When the Ru4NbHf5(101) surface (#123) (12.6 Å slab) is calculated with GAM, the average DOS within approximately ±0.2 eV of the Fermi level is 0.579 states/eV per atom.
When Sn2Ta (#180) is calculated with optPBE-vdW, the average DOS within approximately ±0.2 eV of the Fermi level is 0.503 states/eV per atom.
We ran HSE06 hybrid DFT on a (001) film of AgMg2Sr (film thickness ~13 Å) (remark: doubtful) and found that its average DOS within approximately ±0.2 eV of the Fermi level is 0.448 states/eV per atom.
When CrCu2Na2Te4 (#12) is calculated with r2SCAN+rVV10, the average DOS within approximately ±0.2 eV of the Fermi level is 0.288 states/eV per atom, the electron spin polarization in an energy window around E_F is 6.96 % and the maximum site-projected spin moment is 3.282 μB.
When InCu (#87) is calculated with HISS, the average DOS within approximately ±0.2 eV of the Fermi level is 0.287 states/eV per atom.
When the (11-20) surface of Cr4AuGeC2 (P-6m2) (5.8 Å film) is calculated with HSE06 hybrid DFT, the average DOS within approximately ±0.2 eV of the Fermi level is 0.236 states/eV per atom, the electron spin polarization in an energy window around E_F is 4.25 % and the maximum site-projected spin moment is 2.776 μB.
When the MoHf2Si2(101) surface (#127) (11.4 Å slab) is calculated with TM, the average DOS within approximately ±0.2 eV of the Fermi level is 0.503 states/eV per atom.
When the BiSc3Te2(110) surface (#139) (8.8 Å slab) is calculated with DFT-LDA, the average DOS within approximately ±0.2 eV of the Fermi level is 0.583 states/eV per atom.
When the (001) surface of Fe2Pd6Ag (C2/m) (7.6 Å film) is calculated with DFT (PBEsol), the average DOS within approximately ±0.2 eV of the Fermi level is 0.737 states/eV per atom, the electron spin polarization in an energy window around E_F is -58.95 % and the maximum site-projected spin moment is 3.393 μB.
When the TaTi3(100) surface (#44) (4.2 Å slab) is calculated with r2SCAN meta-GGA, the average DOS within approximately ±0.2 eV of the Fermi level is 1.216 states/eV per atom.
When the NiRu4Si5(100) surface (#12) (5.9 Å slab) is calculated with HISS, the average DOS within approximately ±0.2 eV of the Fermi level is 0.419 states/eV per atom.
We ran DFT (PBEsol) on the AuFe2Zr3(101) surface (#123) (5.9 Å slab) and found that its average DOS within approximately ±0.2 eV of the Fermi level is 1.035 states/eV per atom and its electron spin polarization in an energy window around E_F is 6.55 %.
When Pd2PtFe3 (#47) is calculated with r2SCAN meta-GGA, the average DOS within approximately ±0.2 eV of the Fermi level is 0.581 states/eV per atom, the electron spin polarization in an energy window around E_F is -53.97 % and the maximum site-projected spin moment is 3.200 μB.
When the NbTa2TiC4(110) surface (#99) (6.6 Å slab) is calculated with HSE06 hybrid DFT (remark: doubtful), the average DOS within approximately ±0.2 eV of the Fermi level is 0.164 states/eV per atom.
When the (010) surface of Ni2Cu13 (P-1) (10.7 Å film) is calculated with DFT (PBEsol), the average DOS within approximately ±0.2 eV of the Fermi level is 0.416 states/eV per atom.
We ran DFT (PBEsol) on the Pd3Ca2Sb(10-10) surface (#194) (9.7 Å slab) (remark: doubtful) and found that its average DOS within approximately ±0.2 eV of the Fermi level is 0.529 states/eV per atom.
We ran HSE06 hybrid DFT on the Nb3B2(101) surface (#127) (5.8 Å slab) and found that its average DOS within approximately ±0.2 eV of the Fermi level is 0.432 states/eV per atom.
We ran BEEF-vdW on the AlNiYb(10-10) surface (#189) (5.7 Å slab) (remark: doubtful) and found that its average DOS within approximately ±0.2 eV of the Fermi level is 0.475 states/eV per atom.
We ran r2SCAN meta-GGA on a (110) film of LaCoPdP2 (about 8 Å thick ({100} on the underlying tetragonal axes), with Ru for the outermost Co) and found that its average DOS within approximately ±0.2 eV of the Fermi level is 0.580 states/eV per atom.
We ran HSE06 hybrid DFT on the GaNiYb(001) surface (#62) (14.7 Å slab) and found that its average DOS within approximately ±0.2 eV of the Fermi level is 0.503 states/eV per atom.
When Ni2Pd4Ge2Si (#38) is calculated with DFT-LDA, the average DOS within approximately ±0.2 eV of the Fermi level is 0.265 states/eV per atom.
We ran HISS+SOC on the Ga2Au4Y3(110) surface (#12) (8.2 Å slab) and found that its average DOS within approximately ±0.2 eV of the Fermi level is 0.423 states/eV per atom.
When a (110) film of In5Ag (film thickness ~9 Å) is calculated with HSE06 hybrid DFT (remark: doubtful), the average DOS within approximately ±0.2 eV of the Fermi level is 0.376 states/eV per atom.
We ran HSE06 hybrid DFT on the WTa3HfC5(110) surface (#107) (6.7 Å slab) and found that its average DOS within approximately ±0.2 eV of the Fermi level is 0.274 states/eV per atom.
When the BiSr2F2(101) surface (#139) (11.6 Å slab) is calculated with HSE06 hybrid DFT (remark: doubtful), the average DOS within approximately ±0.2 eV of the Fermi level is 0.109 states/eV per atom.
When the Sc6GeSe2S3(010) surface (#12) (5.6 Å slab) is calculated with DFT-LDA, the average DOS within approximately ±0.2 eV of the Fermi level is 0.461 states/eV per atom.
We ran optPBE-vdW on Ta3Mo (Pmma) and found that its average DOS within approximately ±0.2 eV of the Fermi level is 0.929 states/eV per atom.
We ran HSE12s on the (101) surface of Hf4FeSi (P4/mcc) (8.2 Å film) and found that its average DOS within approximately ±0.2 eV of the Fermi level is 0.739 states/eV per atom.
We ran DFT (PBEsol) on the CoFeSi(010) surface (#62) (3.7 Å slab) and found that its average DOS within approximately ±0.2 eV of the Fermi level is 0.997 states/eV per atom, its electron spin polarization in an energy window around E_F is -33.33 % and its maximum site-projected spin moment is 2.340 μB.
We ran WC on the Rh8Ta(110) surface (#139) (11.4 Å slab) and found that its average DOS within approximately ±0.2 eV of the Fermi level is 1.384 states/eV per atom.
We ran HSE06 hybrid DFT on the Pt2MgSi2(100) surface (#12) (9.9 Å slab) and found that its average DOS within approximately ±0.2 eV of the Fermi level is 0.201 states/eV per atom.
We ran r2SCAN meta-GGA on the Ag5ScY4(101) surface (#123) (10.3 Å slab) and found that its average DOS within approximately ±0.2 eV of the Fermi level is 0.736 states/eV per atom.